Computed values

Within r²SCAN+U, CaFe2O(BO3)2 (space group R32) is found to have a calcium electric field gradient (V<sub>zz</sub>) of -3.23 ×10²¹ V/m², an asymmetry parameter of the electric field gradient at Ca of 0.01, an abs(C<sub>Q</sub>) for Ca of 3.19 MHz, a highest Ca NQR frequency of 0.684 MHz, an iron electric field gradient (V<sub>zz</sub>) of -8.16 ×10²¹ V/m² and an asymmetry parameter of the electric field gradient at Fe of 0.00.
tetragonal MnNiRhGe (space group I-4m2) was studied in r2SCAN, where its optical absorption per unit volume of a small spherical particle in water between 400 and 700 nm equals 15 μm²/μm³ and its optical absorption per unit volume of a small spherical particle in water between 700 and 1350 nm equals 5.8 μm²/μm³.